First-principles data

amorphous Ga-Zn mixed oxide with a molar Ga-to-Zn ratio of 1:1, O atom (bonded to 1 Ga and 3 Zn at 1.87 to 2.14 Å), undefected host, quenched structure no. 3 by LAK on r2SCAN geometries (remark: such values missed their lab check; a learned potential made the glass) -> quadrupole coupling C_Q of ¹⁷O 2.83 MHz
amorphous In-Zn mixed oxide with a molar In-to-Zn ratio of 1:1, O atom (bonded to 2 In and 2 Zn; 1.84 Å from the defect) at interstitial H (charge +1; as a hydroxyl; nearest metals In at 2.4 Å, Zn at 2.4 Å, In at 2.7 Å, Zn at 2.7 Å and In at 2.7 Å) by HSE06 on r2SCAN geometries (remark: such values missed their lab check; a learned potential made the glass) -> quadrupole coupling C_Q of ¹⁷O -2.80 MHz
amorphous Ga-Zn mixed oxide with a molar Ga-to-Zn ratio of 1:5, O atom (bonded to 4 Zn; 3.77 Å from the defect) at interstitial H (charge +1; as a hydroxyl; nearest metals Zn at 2.5 Å, Zn at 2.5 Å, Ga at 2.7 Å, Zn at 2.9 Å and Zn at 3.3 Å) by LAK on r2SCAN geometries (remark: such values missed their lab check; a learned potential made the glass) -> quadrupole coupling C_Q of ¹⁷O 1.47 MHz
In-Ga-Zn oxide (amorphous, 1:2:1 metal atomic ratio), O atom (bonded to 2 In and 2 Zn; 2.87 Å from the defect) at an O vacancy holding two H (charge 0; as two H on metals; the missing O was bonded to 2 Ga and 1 Zn; nearest metals Zn at 1.7 Å, Ga at 1.9 Å, Ga at 2.1 Å, Ga at 3.1 Å and Zn at 3.3 Å) by HSE06 on r2SCAN geometries (remark: such values missed their lab check; a learned potential made the glass) -> quadrupole coupling C_Q of ¹⁷O 4.28 MHz
In-Ga-Zn oxide (amorphous, 2:1:1 metal atomic ratio), O atom (bonded to 4 In at 2.02 to 2.37 Å), undefected host, quenched structure no. 8 by LAK on r2SCAN geometries (remark: such values missed their lab check; a learned potential made the glass) -> quadrupole coupling C_Q of ¹⁷O -2.08 MHz
In-Ga-Zn oxide (amorphous, 1:4:1 metal atomic ratio), O atom (of a hydroxyl; neighbours Ga at 1.91 Å (which has 4 O), Ga at 1.98 Å (4 O); H at 0.988 Å; 0.99 Å from the defect) at interstitial H (charge -1; as a hydroxyl; nearest metals Ga at 2.5 Å, Ga at 2.5 Å, Ga at 2.7 Å, Ga at 2.9 Å and Zn at 2.9 Å) by HSE06 on r2SCAN geometries (remark: such values missed their lab check; a learned potential made the glass; metals trap two of the electrons, and in HSE06 such forms are almost never as stable as charge +1; includes a lasting rearrangement of the glass) -> quadrupole coupling C_Q of ¹⁷O 7.27 MHz, field-gradient asymmetry η 0.52
amorphous In-Zn mixed oxide with a molar In-to-Zn ratio of 1:2, O atom (bonded to 2 In and 2 Zn; 3.27 Å from the defect) at interstitial H (charge -1; as H on metal; nearest metals Zn at 1.8 Å, In at 2.0 Å, In at 2.1 Å, Zn at 2.9 Å and Zn at 2.9 Å) by HSE06 on r2SCAN geometries (remark: such values missed their lab check; a learned potential made the glass; usually not the lowest form at this charge; includes a lasting rearrangement of the glass) -> quadrupole coupling C_Q of ¹⁷O 1.73 MHz
amorphous In-Ga-Zn oxide (In:Ga:Zn = 4:1:1), O atom (bonded to 2 In and 1 Ga; 2.86 Å from the defect) at interstitial H (charge +1; as a hydroxyl; nearest metals In at 2.4 Å, In at 2.6 Å, In at 2.7 Å, Ga at 2.8 Å and Ga at 2.8 Å) by LAK on r2SCAN geometries (remark: such values missed their lab check; a learned potential made the glass; includes a lasting rearrangement of the glass) -> quadrupole coupling C_Q of ¹⁷O 4.10 MHz
InGaZnO₄ in the amorphous phase, O atom (bonded to 2 In and 2 Zn; 2.78 Å from the defect) at an O vacancy with one H 2.3 Å away (charge -1; as H on metal; the missing O was bonded to 1 In and 2 Ga; the metals nearest to the vacant site are Ga at 1.5 Å, Zn at 1.6 Å, Zn at 2.3 Å, Ga at 2.5 Å and Ga at 3.0 Å) by LAK on r2SCAN geometries (remark: such values missed their lab check; a learned potential made the glass; metals trap two of the electrons, and in HSE06 such forms are almost never as stable as charge +1) -> quadrupole coupling C_Q of ¹⁷O 2.07 MHz
amorphous In-Ga oxide (In:Ga = 1:1), O atom (bonded to 2 In and 2 Ga; 3.58 Å from the defect) at an O vacancy (charge 0; the missing O was bonded to 3 In and 1 Ga; nearest metals Ga at 1.5 Å, In at 2.0 Å, In at 2.4 Å, In at 2.5 Å and Ga at 3.5 Å) by HSE06 on r2SCAN geometries (remark: such values missed their lab check; a learned potential made the glass) -> quadrupole coupling C_Q of ¹⁷O -1.86 MHz
amorphous In-Ga-Zn oxide (In:Ga:Zn = 5:1:6), O atom (bonded to 3 In and 1 Zn; 3.56 Å from the defect) at an O vacancy (charge +2; the missing O was bonded to 4 Zn; nearest metals Zn at 2.5 Å, Zn at 2.6 Å, Zn at 2.6 Å, Zn at 2.9 Å and Zn at 3.0 Å) by HSE06 on r2SCAN geometries (remark: such values missed their lab check; a learned potential made the glass) -> quadrupole coupling C_Q of ¹⁷O -1.61 MHz
In-Ga-Zn oxide (amorphous, 1:3:2 metal atomic ratio), O atom (bonded to 1 In and 3 Ga at 1.89 to 2.21 Å), undefected host, quenched structure no. 6 by LAK on r2SCAN geometries (remark: such values missed their lab check; a learned potential made the glass; the sign means little, as η is near 1) -> quadrupole coupling C_Q of ¹⁷O 3.33 MHz